First-principles data

crystal; symmetry; theory; result
monoclinic AlTlS2; C2/c, no. 15; r2SCAN+rVV10 shifted to the HSE06 gap; "refractive index in the long-wavelength limit 2.42; electronic dielectric constant 5.83; optical constant n at 589 nm 2.56; long-wavelength Δn 0.059; refractive-index anisotropy at 589 nm 0.067; direct-transition absorption onset at α = 1 × 10⁴ cm⁻¹ 3.15 eV"
Y3Pt7Au2; R-3m; DFT (r2SCAN); "spectral reflectance R(λ) at 450 nm 62 %; spectral reflectance R(λ) at 550 nm 61 %; spectral reflectance R(λ) at 633 nm 59 %; spectral reflectance R(λ) at 650 nm 59 %"
monoclinic SnAu6Ba2Sb; C2/m, no. 12; DFT (r2SCAN); "bandwidth of hyperbolic dispersion 0.00 eV; mean interband ε″ (800–2500 nm) 37"
LiGdO2; Pnma; DFT (r2SCAN); "mean atoms-in-molecules (AIM) charge on Li 0.88 e; mean atoms-in-molecules (AIM) charge on Gd 2.10 e; mean atoms-in-molecules (AIM) charge on O -1.49 e"
cubic GaZnScY; F-43m, no. 216; DFT (r2SCAN); bulk modulus K 76 GPa
Ca2Cr2O7; P-1; r2SCAN+U; "second-order elastic constant C45 -4.7 GPa; second-order elastic constant C46 -8.4 GPa; second-order elastic constant C56 -2.2 GPa"
orthorhombic Ga8Au3Tb3; Immm, no. 71; DFT (r2SCAN); "imaginary part of the interband dielectric function at 3 eV 21; imaginary part of the interband dielectric function at 5 eV 6.8"
orthorhombic AuBa2Si; Cmcm, no. 63; DFT (r2SCAN); E_f -0.59 eV atom⁻¹
rhombohedral SnZrNi2O6; R3, no. 146; hybrid DFT (HSE06); "calculated direct band gap 4.74 eV; calculated SOC-corrected band gap 4.65 eV"
tetragonal GaNi4Sc2Si3; P-4m2, no. 115; DFT (r2SCAN); electronic DOS at the Fermi energy 0.56 per eV per atom
Zn3(BO3)2; C2/c; r2SCAN shifted to the HSE06 gap; "direct-transition absorption onset at α = 1 × 10⁴ cm⁻¹ 5.44 eV; calculated excess of the optical onset over the energy gap 0.65 eV; direct-transition absorption onset at α = 10 × 10⁴ cm⁻¹ 6.71 eV; linear absorption coefficient (direct transitions, 589 nm) 0.00 per μm; limiting efficiency of a 0.5-micrometre-thick solar cell based on the direct absorption spectrum 0.0 %"
monoclinic ordered RuAs1.5P0.5; Pm, no. 6; DFT (r2SCAN); electron band mass 0.76 m₀
monoclinic CrBaF4; C2/m, no. 12; r2SCAN+U; "Bader volume averaged over Ba sites 24.4 Å3; Bader volume averaged over Cr sites 14.4 Å3; Bader volume averaged over F sites 16.3 Å3"
orthorhombic Al2SrO4; Pnma, no. 62; DFT (r2SCAN); "number of 3p electrons per aluminum atom in filled states 0.7; VBM-referenced center of mass of the occupied Al 3p partial DOS -3.39 eV; number of 2p electrons per oxygen atom in filled states 5.2; VBM-referenced center of mass of the occupied O 2p partial DOS -2.26 eV"
GaNb3O9; Pmc21; DFT (r2SCAN); "electron density-of-states effective mass 2.9 m₀; effective DOS Nc (T = 300 K) 1.3e+20 per cm³; energy difference between the first and second conduction bands 0.00 eV; hole eff. mass 2.6 m₀; mdh* 5.2 m₀; valence-band effective DOS at 300 K 3e+20 per cm³"
trigonal TcLiNaF6; P-31c, no. 163; DFT (r2SCAN); "EFG tensor eigenvalue Vzz for F 10.3 ×10²¹ V/m²; electric field gradient asymmetry η at the fluorine nucleus 0.24"
orthorhombic CrNbGe; Pnma, no. 62; DFT (r2SCAN); E_f -0.33 eV atom⁻¹
orthorhombic Sb2O3; P2_12_12_1, no. 19; DFT (r2SCAN); "effective hole mass parallel to a 1.6 m₀; hole effective mass along the c axis 1.8 m₀; effective mass of holes in the b direction 8.4 m₀"
orthorhombic Bi2Pd6Te; Immm, no. 71; DFT (r2SCAN); "EFG tensor eigenvalue Vzz for Bi 52.7 ×10²¹ V/m²; electric field gradient asymmetry η at the bismuth nucleus 0.01; magnitude of the Bi quadrupole coupling constant 538 MHz; highest Bi NQR frequency 89.7 MHz; EFG tensor eigenvalue Vzz for Te 17.4 ×10²¹ V/m²; electric field gradient asymmetry η at the tellurium nucleus 0.87"
hexagonal AuK3Cs2P2; P6_3/mmc, no. 194; r2SCAN+rVV10; E_f -0.49 eV atom⁻¹
orthorhombic Co6Mn5Ti; Immm, no. 71; DFT (r2SCAN); local magnetic moment on Ti -0.64 μ_B
monoclinic Co3MnAs4; P2/m, no. 10; DFT (r2SCAN); "number of 4p electrons per arsenic atom in filled states 3.7; EF-referenced center of mass of the occupied As 4p partial DOS -4.21 eV"
tetragonal InRh5Mg4; P4/mmm, no. 123; DFT (r2SCAN); resistivity × MFP, worst axis 15.4 ×10⁻¹⁶ Ω m²
YPSe2S2; P-1; r2SCAN+rVV10; mean atomic volume 25.8 Å3/atom
trigonal Ga2In2Au4Sr3; P-3m1, no. 164; DFT (r2SCAN); "EFG tensor eigenvalue Vzz for Ga 11.8 ×10²¹ V/m²; electric field gradient asymmetry η at the gallium nucleus 0.00; magnitude of the Ga quadrupole coupling constant 48.7 MHz; highest Ga NQR frequency 24.3 MHz"
orthorhombic Pt2FeW; Pmmm, no. 47; DFT (r2SCAN); "number of 5d electrons per tungsten atom in filled states 5.0; EF-referenced center of mass of the occupied W 5d partial DOS -3.43 eV; number of 3d electrons per iron atom in filled states 6.6; EF-referenced center of mass of the occupied Fe 3d partial DOS -3.41 eV; number of 5d electrons per platinum atom in filled states 8.9; EF-referenced center of mass of the occupied Pt 5d partial DOS -4.55 eV"
monoclinic CdCu2Cs2Br6; C2/m, no. 12; hybrid DFT (HSE06); calculated Eg 1.81 eV
orthorhombic GaInLa2Te5; Cmc2_1, no. 36; hybrid DFT (HSE06); calculated SOC-corrected band gap 0.00 eV
orthorhombic Zn5Gd4Ge6; Cmc2_1, no. 36; DFT (r2SCAN); "number of 4s electrons per germanium atom in filled states 1.5; EF-referenced center of mass of the occupied Ge 4s partial DOS -9.01 eV; number of 4p electrons per germanium atom in filled states 3.5; EF-referenced center of mass of the occupied Ge 4p partial DOS -2.91 eV"
rhombohedral GaInAg2La4; R-3m, no. 166; DFT (r2SCAN); "second-order elastic constant C11 71.7 GPa; second-order elastic constant C12 50.1 GPa; second-order elastic constant C13 34.8 GPa; second-order elastic constant C33 86.7 GPa; second-order elastic constant C44 15.2 GPa; second-order elastic constant C14 -2.4 GPa"
orthorhombic Pu2SrSe4; Cmcm, no. 63; r2SCAN+rVV10; "modulus of the Pu atomic spin moment with SO coupling 4.59 μ_B; net spin moment μS from a spin-orbit calculation 4.85 μB per formula unit"
triclinic PdCoSr2O6; P-1, no. 2; r2SCAN+U; largest sphere-integrated spin magnetic moment 2.65 μ_B